Calculated properties

TiVSn (space group I4/mmm), (001) surface, 21.4 Å film | PET-MAD-S 1.6 (machine-learned potential) | surface energy per unit area: 1.2 J/m²